Simulation summary

r2SCAN+rVV10 predicts that one Mg atom on free-standing monolayer 1H-MoTe2 with O in place of one Te of the upper face (where it lands from above) has a net atomic charge of Mg from Bader analysis of 0.91 e, a local magnetic moment on the Mg atom from Hirshfeld partitioning of 0.00 μ_B, a total spin moment M_tot of 0.0 μ_B and a minimum Mg–O distance of 1.97 Å.
r2SCAN on r2SCAN+rVV10 geometries gives a Mg atom (bonded to 10 C, and to O of the surface) of intact adsorbed MgCp2 on β-Si3N4(0001) slab terminated by 6.0 OH and 6.0 NH per square nanometer of surface (coverage 0.67 per nm²) (remark: the surface is metastable, as it has a lower form) an atoms-in-molecules (AIM) charge on Mg in the ground state of 1.68 e, a Bader charge on Mg in the core-hole state, including the charge of the hole of 2.15 e and a Bader electron gain ΔN of the adsorbate in response to core ionization (overestimates the transferred charge) of 0.10.
r²SCAN predicts that the C–Mg complex (C_{i}–Mg_{Si}) in 4H-carborundum (4H polytype, charge -2, on the Si site with 4 C at 1.88 to 1.89 Å and the C site with 4 Si at 1.88 to 1.90 Å, atom: Mg with 5 C at 2.06 to 2.18 Å, part of the defect) has a QTAIM atomic charge of Mg in the ground state of 1.57 e.
r²SCAN predicts that Mg diffusion by exchange with a vacancy in Ru2Al3 (I4/mmm) (on Al's site, paired with a vacancy of Al) has a Bader charge on Mg at the saddle point of 1.58 e, a magnetic moment of Mg at the transition state of 0 μ_B, a V_rel (saddle point) of -3.1 Å^3, a closest Mg-Ru contact in the saddle-point configuration of 2.55 Å and a closest Mg-Al contact in the saddle-point configuration of 2.62 Å.